First-principles data

PBEsol+SOC predicts that La2FeZnO6 (space group R-3) (at 20 GPa) has a theoretical band gap of 0.00 eV.
TPSS predicts that Ga1 In2 N5 Y2 (space group R-3m) has a theoretical band gap of 1.19 eV.